- gaseous Ga(O)H, name: hydridooxogallium: binary-encounter-Bethe (BEB) theory on G0W0 levels//ωB97X-D3(BJ) (remark: not checked against measurements) electron-impact ionisation rate coefficient for Maxwellian electrons at kT = 2 eV 1.7e-16 m³/s, electron-impact ionisation rate coefficient for Maxwellian electrons at kT = 3 eV 1.3e-15 m³/s, electron-impact ionisation rate coefficient for Maxwellian electrons at kT = 5 eV 8.1e-15 m³/s, electron-impact ionisation rate coefficient for Maxwellian electrons at kT = 10 eV 3.9e-14 m³/s
- gaseous MoOBr, name: bromooxomolybdenum: binary-encounter-Bethe (BEB) theory on G0W0 levels//ωB97X-D3(BJ) (remark: not checked against measurements) electron-impact ionisation rate coefficient for Maxwellian electrons at kT = 2 eV 4.3e-16 m³/s, electron-impact ionisation rate coefficient for Maxwellian electrons at kT = 3 eV 3.2e-15 m³/s, electron-impact ionisation rate coefficient for Maxwellian electrons at kT = 5 eV 1.8e-14 m³/s, electron-impact ionisation rate coefficient for Maxwellian electrons at kT = 10 eV 8.6e-14 m³/s
- gaseous V(SiMe3)Cl3, name: trichloro(trimethylsilyl)vanadium: binary-encounter-Bethe (BEB) theory on G0W0 levels//ωB97X-D3(BJ) (remark: not checked against measurements) electron-impact ionisation rate coefficient for Maxwellian electrons at kT = 2 eV 5.8e-16 m³/s, electron-impact ionisation rate coefficient for Maxwellian electrons at kT = 3 eV 5.2e-15 m³/s, electron-impact ionisation rate coefficient for Maxwellian electrons at kT = 5 eV 3.6e-14 m³/s, electron-impact ionisation rate coefficient for Maxwellian electrons at kT = 10 eV 1.9e-13 m³/s
- gaseous Ta(OMe), name: methoxotantalum: binary-encounter-Bethe (BEB) theory on G0W0 levels//ωB97X-D3(BJ) (remark: not checked against measurements) electron-impact ionisation rate coefficient for Maxwellian electrons at kT = 2 eV 2.7e-15 m³/s, electron-impact ionisation rate coefficient for Maxwellian electrons at kT = 3 eV 1.1e-14 m³/s, electron-impact ionisation rate coefficient for Maxwellian electrons at kT = 5 eV 4e-14 m³/s, electron-impact ionisation rate coefficient for Maxwellian electrons at kT = 10 eV 1.3e-13 m³/s
- gaseous PdH(hfac), name: (hexafluoroacetylacetonato)hydridopalladium: binary-encounter-Bethe (BEB) theory on Hartree-Fock orbitals with an ωB97M-V threshold (remark: not checked against measurements) electron-impact ionisation rate coefficient for Maxwellian electrons at kT = 2 eV 1.9e-16 m³/s, electron-impact ionisation rate coefficient for Maxwellian electrons at kT = 3 eV 1.7e-15 m³/s, electron-impact ionisation rate coefficient for Maxwellian electrons at kT = 5 eV 1.4e-14 m³/s, electron-impact ionisation rate coefficient for Maxwellian electrons at kT = 10 eV 9.1e-14 m³/s
- gaseous InMe2(nBu), name: butyldimethylindium: binary-encounter-Bethe (BEB) theory on G0W0 levels//ωB97X-D3(BJ) (remark: not checked against measurements) electron-impact ionisation rate coefficient for Maxwellian electrons at kT = 2 eV 6.8e-16 m³/s, electron-impact ionisation rate coefficient for Maxwellian electrons at kT = 3 eV 5.2e-15 m³/s, electron-impact ionisation rate coefficient for Maxwellian electrons at kT = 5 eV 3.3e-14 m³/s, electron-impact ionisation rate coefficient for Maxwellian electrons at kT = 10 eV 1.7e-13 m³/s
- gaseous GaH3(PH3), name: trihydrido(phosphine)gallium: binary-encounter-Bethe (BEB) theory on G0W0 levels//ωB97X-D3(BJ) (remark: not checked against measurements) electron-impact ionisation rate coefficient for Maxwellian electrons at kT = 2 eV 2.9e-16 m³/s, electron-impact ionisation rate coefficient for Maxwellian electrons at kT = 3 eV 2.4e-15 m³/s, electron-impact ionisation rate coefficient for Maxwellian electrons at kT = 5 eV 1.5e-14 m³/s, electron-impact ionisation rate coefficient for Maxwellian electrons at kT = 10 eV 7.3e-14 m³/s
- gaseous Nb(NH2), name: amidoniobium: binary-encounter-Bethe (BEB) theory on G0W0 levels//ωB97X-D3(BJ) (remark: not checked against measurements) electron-impact ionisation rate coefficient for Maxwellian electrons at kT = 2 eV 2.3e-15 m³/s, electron-impact ionisation rate coefficient for Maxwellian electrons at kT = 3 eV 9.9e-15 m³/s, electron-impact ionisation rate coefficient for Maxwellian electrons at kT = 5 eV 3.6e-14 m³/s, electron-impact ionisation rate coefficient for Maxwellian electrons at kT = 10 eV 1.2e-13 m³/s